First-principles data

At the r²SCAN+D3(BJ) level, SnWS3Se (space group P3m1, #156) (+2% biaxial strain in (0001), no Poisson relaxation) shows a total energy per atom referenced to zero strain of 11.84 meV atom⁻¹ and a half-trace of the in-plane stress tensor (compression negative) of 4.524 GPa.
At the GGA-PBEsol level, wurtzite GaN (space group P63mc) (+1.5% biaxial strain in the (11-20) plane) shows a total energy per atom referenced to zero strain of 6.080 meV atom⁻¹ and a half-trace of the in-plane stress tensor (compression negative) of 5.525 GPa.
According to PET-MAD-S 1.6 (machine-learned potential), La2C3 (space group I-43d, #220) (+1.6% biaxial strain in (001), no Poisson relaxation) has a total energy per atom referenced to zero strain of 5.652 meV atom⁻¹ and a half-trace of the in-plane stress tensor (compression negative) of 3.243 GPa.
According to GGA-PBEsol, Y2PCl3 (space group P4/mmm) (+1.5% biaxial strain in the (100) plane) has a total energy per atom referenced to zero strain of 5.583 meV atom⁻¹ and a half-trace of the in-plane stress tensor (compression negative) of 2.311 GPa.
According to SevenNet-l3i5+D3(BJ) (machine-learned potential), t-Te (uniaxial [0001] strain of +3.6%) (remark: doubtful: it relaxed to a cell whose proportions differ from the given one's by over 8%) has a total energy per atom referenced to zero strain of 0.327 meV atom⁻¹ and an applied uniaxial stress (σ > 0 for tension) of 0.103 GPa.
According to MACE-MPA-0 (machine-learned potential), MoMn5Ir2 (space group Amm2, #38) ((010)-plane biaxial strain: +0.8%) has a total energy per atom referenced to zero strain of 1.225 meV atom⁻¹ and a half-trace of the in-plane stress tensor (compression negative) of 1.868 GPa.
At the WC level, Cs2SnI6 (space group Fm-3m, #225) (-3% biaxial strain in (001), no Poisson relaxation) shows a total energy per atom referenced to zero strain of 10.05 meV atom⁻¹ and a half-trace of the in-plane stress tensor (compression negative) of -1.505 GPa.
According to PET-MAD-S 1.6 (machine-learned potential), GeSi5N8 (space group I-4, #82) (uniaxial [110] strain of -3%) has a total energy per atom referenced to zero strain of 10.52 meV atom⁻¹ and an applied uniaxial stress (σ > 0 for tension) of -11.36 GPa.
According to PET-OMAD-S+D3(BJ) (machine-learned potential), BeZnO2 (space group P3m1) (-1% uniaxial strain along [1-100]) has a total energy per atom referenced to zero strain of 0.492 meV atom⁻¹ and an applied uniaxial stress (σ > 0 for tension) of -1.759 GPa.
According to PET-MAD-S 1.6 (machine-learned potential), WC-type NbN ((0001)-plane biaxial strain: +1%) has a total energy per atom referenced to zero strain of 3.963 meV atom⁻¹ and a half-trace of the in-plane stress tensor (compression negative) of 5.794 GPa.
At the r²SCAN level, TaNb3As2P2 (space group Pmm2, #25) (-3.6% biaxial strain in (001), no Poisson relaxation) shows a total energy per atom referenced to zero strain of 70.98 meV atom⁻¹ and a half-trace of the in-plane stress tensor (compression negative) of -20.24 GPa.
At the DFT-LDA level, InGaAl2O6 (space group R3, #146) ((10-10)-plane biaxial strain: -2.4%) shows a total energy per atom referenced to zero strain of 14.01 meV atom⁻¹ and a half-trace of the in-plane stress tensor (compression negative) of -9.990 GPa.
According to GGA-PBE, a freestanding sheet of Hf2Zr3S10 (biaxial strain ε∥ = +2.4%) has a total energy per atom referenced to zero strain of 12.18 meV atom⁻¹ and an average in-plane stress σ2D (+ tensile, − compressive) of 1.985 N/m.
According to GGA-PBE, Mg2HfSiO6 (space group R3, #146) (uniaxial [0001] strain of +1.2%) has a total energy per atom referenced to zero strain of 0.837 meV atom⁻¹ and an applied uniaxial stress (σ > 0 for tension) of 2.517 GPa.
At the GGA-PBE level, CdAl2GeO6 (space group R3, #146) (+0.75% shear deformation between [1-100] and [11-20]) shows a total energy per atom referenced to zero strain of 0.173 meV atom⁻¹ and a shear stress σs of 0.738 GPa.
According to PET-OMat-S+D3(BJ) (machine-learned potential), WSSe (space group P-3m1, #164) ((0001)-plane biaxial strain: -1.2%) has a total energy per atom referenced to zero strain of 4.307 meV atom⁻¹ and a half-trace of the in-plane stress tensor (compression negative) of -3.106 GPa.
According to PET-MAD-S 1.6 (machine-learned potential), SrHfRu4Si4 (space group C2/m, #12) ((010)-plane biaxial strain: -1.6%) has a total energy per atom referenced to zero strain of 6.974 meV atom⁻¹ and a half-trace of the in-plane stress tensor (compression negative) of -4.237 GPa.
At the GGA-PBE level, a freestanding sheet of SnPt3S2Se6 (uniaxial strain εxx = -0.8%, x ∥ shortest lattice vector) shows a total energy per atom referenced to zero strain of 0.606 meV atom⁻¹ and a uniaxial stress (tension positive) of -0.582 N/m.
At the GGA-PBEsol level, In5P4Sb (space group R3m, #160) ((11-20)-plane biaxial strain: +2%) shows a total energy per atom referenced to zero strain of 6.914 meV atom⁻¹ and a half-trace of the in-plane stress tensor (compression negative) of 2.137 GPa.
According to GGA-PBEsol, GaAl2N3 (space group P3m1) (+0.75% biaxial strain in the (10-10) plane) has a total energy per atom referenced to zero strain of 1.458 meV atom⁻¹ and a half-trace of the in-plane stress tensor (compression negative) of 2.989 GPa.
According to MACE-MPA-0 (machine-learned potential), Hf2Zr2C3N (space group R3m) (+2% uniaxial strain along [0001]) has a total energy per atom referenced to zero strain of 6.794 meV atom⁻¹ and an applied uniaxial stress (σ > 0 for tension) of 8.522 GPa.
At the MACE-MPA-0+D3(BJ) (machine-learned potential) level, MgZn3O4 (space group R3m, #160) (uniaxial [1-100] strain of -2%) shows a total energy per atom referenced to zero strain of 1.692 meV atom⁻¹ and an applied uniaxial stress (σ > 0 for tension) of -2.120 GPa.
At the PET-OMat-S (machine-learned potential) level, Cu2InAlS4 (space group I-4, #82) ((001)-plane biaxial strain: +2%) shows a total energy per atom referenced to zero strain of 3.764 meV atom⁻¹ and a half-trace of the in-plane stress tensor (compression negative) of 1.473 GPa.
According to GGA-PBE, LaNbO4 (space group I41/a, #88) (+2% biaxial strain in (001), no Poisson relaxation) has a total energy per atom referenced to zero strain of 8.998 meV atom⁻¹ and a half-trace of the in-plane stress tensor (compression negative) of 5.098 GPa.